First-principles data

crystal, symmetry, theory, result, expt.
BSiPN₄, R3, r²SCAN, orientationally averaged effective hole mass (harmonic average) 1.158 mₑ, -
chalcopyrite AgGaSe₂, I-42d, N12, formation energy per atom -0.41 eV atom⁻¹, "formation enthalpy -239.4 kJ/mol (298 K, EMF)"